Calculated properties

[ωB97X-D3(BJ)] gaseous Co(NH2)(cod)⁻, doublet, anion of: amido(1,5-cyclooctadiene)cobalt: Co Hirshfeld charge = 0.06 e, Hirshfeld charge of the amido ligand = -0.38 e, q_Hirsh(1,5-COD) = -0.68 e, Hirshfeld spin population ρ_spin(Co) = 1.49, Hirshfeld spin population ρ_s(amido) = 0.05, Hirshfeld spin population on the 1,5-cyclooctadiene ligand = -0.55